Zr2Ta5C7 in #2, Va_C⁰ defect (site 1 of 4), 28-atom cell; r2SCAN; density of states within about 0.4 eV of the Fermi energy 0.283 states/eV per atom
RhSi in #14, (010) face, 4.6 Å film; RPBE; density of states within about 0.4 eV of the Fermi energy 0.397 states/eV per atom
PtSeTe in #156, Br_Se defect, 1 in 9; PBE+D3(BJ); density of states within about 0.4 eV of the Fermi energy 0.356 states/eV per atom
Co2NiSi6 in #12, O_i⁰ defect, 36-atom cell; LDA; density of states within about 0.4 eV of the Fermi energy 0.217 states/eV per atom
HfTa2NbC4 in #2; LAK; density of states within about 0.4 eV of the Fermi energy 0.287 states/eV per atom
B8 AlAs, (11-20) face, 3.7 Å film; PBEsol (remark: doubtful); density of states within about 0.4 eV of the Fermi energy 0.204 states/eV per atom
Ni3Si in P4/mmm, Sb substituting for Si, under +2% of biaxial strain in the (001) plane, 25% Sb; PBE (remark: doubtful: the average over energy may be far from the value at the Fermi level itself, and can even change the other way); density of states within about 0.4 eV of the Fermi energy 0.542 states/eV per atom
MoP2 in Cmc21; PBE; density of states within about 0.4 eV of the Fermi energy 0.179 states/eV per atom
MgGa2P2 in #194, Y_Mg defect, 25% Y; PBE; density of states within about 0.4 eV of the Fermi energy 0.153 states/eV per atom
WGeSi in I4mm, neutral Si vacancy, 27-atom cell; r2SCAN; density of states within about 0.4 eV of the Fermi energy 0.348 states/eV per atom
ordered Zr0.5Ti0.5Si in #11, Al_Si defect (next to 2 Si, 3 Ti and 4 Zr), 6.25% Al; LDA; density of states within about 0.4 eV of the Fermi energy 0.398 states/eV per atom
TiNbSi4 in #22; PW91; density of states within about 0.4 eV of the Fermi energy 0.279 states/eV per atom